DFT results

tetragonal silver gold zinc chloride AgAuZnCl4 (#82)
functional: PBEsol+D3(BJ)
remark: doubtful: it includes the strain energy of another functional's geometry
energy of mixing from Ag2ZnCl4 and Au2ZnCl4 in the I-4 structure: -0.825 meV/atom